Simulation summary

* Ba2PtH4 in I4/mmm, No. 139: r²SCAN energy of formation -0.7 eV/atom
* Cs2Ag2La2BrCl9 in C2, No. 5: r²SCAN energy of formation -2.1 eV/atom
* CsRbSn2I6 in Pm, No. 6: HSEsol energy of formation -1.0 eV/atom
* LiNi2Sn in F-43m, No. 216: r²SCAN energy of formation -0.2 eV/atom
* RaVHO2 in Cmcm, No. 63: r2SCAN+U+rVV10 energy of formation -2.1 eV/atom
* MnSbO4 in P-1, No. 2: r2SCAN+rVV10 energy of formation -1.8 eV/atom
* Li2MgTiO4 in Imm2, No. 44: r2SCAN+U energy of formation -2.9 eV/atom
* KMgZr2F11 in Cm: r²SCAN energy of formation -3.9 eV/atom
* C3H6S4 in P1, No. 1: r2SCAN+D4 energy of formation 0.0 eV/atom
* alphaII-VO(PO4): r²SCAN energy of formation -2.4 eV/atom; vs lab value: VO(PO4) (phase not stated): formation enthalpy -1658.5 kJ/mol (298 K)
* ScMgSi in P4/nmm, No. 129: r²SCAN energy of formation -0.4 eV/atom
* SnW3O9 in Cmcm, No. 63: r²SCAN energy of formation -2.1 eV/atom
* fcc Pt, spin-restricted: r²SCAN energy of formation 0.0 eV/atom
* La2FeSb4 in P-42_1m, No. 113: r²SCAN energy of formation -0.8 eV/atom
* ScZr6In in Pmmn, No. 59: r²SCAN energy of formation -0.1 eV/atom
* TiTc2Ga in Fm-3m: r²SCAN energy of formation -0.3 eV/atom
* TaPt2 in I4/mmm, No. 139, spin-restricted: GGA-PBE energy of formation -0.7 eV/atom
* FeNiSi2 in Fm-3m: r²SCAN energy of formation -0.2 eV/atom
* HfNb3B4 in Pmm2, No. 25: r²SCAN energy of formation -0.8 eV/atom
* rock-salt NbC: r²SCAN energy of formation -0.6 eV/atom; vs lab value: formation enthalpy -138.9 kJ/mol, or -0.7198 eV/atom (298 K)
* CoAlO3 in C2/m, No. 12: r2SCAN+U energy of formation -2.2 eV/atom
* cryolite-type Na3YF6: r²SCAN energy of formation -3.5 eV/atom
* Cu2TiCl6 in R-3, No. 148: r2SCAN+rVV10 energy of formation -1.3 eV/atom
* NiAs-type MnO in P6_3/mmc, No. 194: r2SCAN+U energy of formation -1.9 eV/atom; vs lab value: MnO (cubic, Fm-3m): formation enthalpy -385.1 kJ/mol (298 K)
* YRhP in Pnma, No. 62: r²SCAN energy of formation -1.3 eV/atom
* MoAl2 in P6_222, No. 180: r²SCAN energy of formation -0.2 eV/atom
* Ag5Pb2O6 in C2/m, No. 12: GGA-PBEsol energy of formation -0.4 eV/atom
* Ca5Y4Te11 in R-3m, No. 166: r2SCAN+rVV10 energy of formation -1.8 eV/atom
* Ti3MoSn2B4 in P-6m2, No. 187: GGA-PBE energy of formation -0.6 eV/atom
* LiEuCl3 in R3c, No. 161: r2SCAN+rVV10 energy of formation -2.5 eV/atom
* Cs3Sn2Br7 in I4/mmm: r²SCAN energy of formation -1.5 eV/atom
* HgTlSi5As3 in R3m: r2SCAN+rVV10 energy of formation 0.0 eV/atom